Q: What does r2SCAN give for Al2Zn3Sr (space group Cmmm)?
A: The net magnetization is 0.00 Bohr magnetons per atom.

Task: estimate the r²SCAN+U+rVV10 result for BC9N2 (space group Cm).
Answer: exfoliation energy normalised by in-plane area 43.7 meV/Å^2 and E_exf (no vdW term) 27.8 meV/Å^2

Task: estimate the HSE06 result for Ba6Sn7S20 (space group C2/c).
Answer: calculated direct gap E_g^dir 2.57 eV

Task: estimate the r2SCAN result for ZnBeSi2As4 (space group I-4).
Answer: bulk modulus B 80 GPa

Task: estimate the BEEF-vdW against the same mixture relaxed again result for ThB2O5 (space group P3121) (compare: mixture).
Answer: ΔE vs. competing-phase mixture (BEEF-vdW) -17 meV per atom

Task: estimate the r²SCAN+U+rVV10 result for CuBiO2 (space group P2/c).
Answer: net magnetization 0.00 Bohr magnetons per atom

Task: estimate the r2SCAN result for Rh2In2O7 (space group Fd-3m).
Answer: G-modulus 78 GPa and modulus of elasticity 209 GPa

Q: What does r2SCAN give for Ni3Zr2Si4(110) (space group Cmce) (non-spin-polarized)?
A: The WF is 4.37 eV.

Q: What does rev-vdW-DF2 give for Sb3AtI9Br5Cl18 (space group P1)?
A: The density is 3.77 g cm⁻³ and the formation energy with respect to competing phases is 30 meV per atom.

Task: estimate the r2SCAN result for MoTi3N4 (space group I-43m).
Answer: volume per atom 9.7 Å3/atom

Q: What does r2SCAN give for Lu3NbO7 (space group Cm)?
A: The volume per atom is 12.4 Å3/atom.

Q: What does r2SCAN give for Ni3InN (space group Pm-3m)?
A: The volume per atom is 11.3 Å3/atom.